First-principles data

the reaction Ti(CH3)2Cp2(g) + 7/2 [AlCl3]2(g) + 17/2 H2(g) → Al3Ti(s) + 2 AlCp(g) + 2 Al(CH3)Cl2(g) + 17 HCl(g) | CCSD(T) with measured sublimation enthalpies and rev-vdW-DF2's formation energy of the solid | enthalpy change of the reaction at 298 K: 23.84 eV